LaRhGa (P4/nmm), gallium-site lead, on 1 of 8 sublattice sites by OFR2 → density of states within about 0.4 eV of the Fermi energy 0.727 states/eV per atom
Ta4Cr3 (P6/mmm) by LDA → density of states within about 0.4 eV of the Fermi energy 0.879 states/eV per atom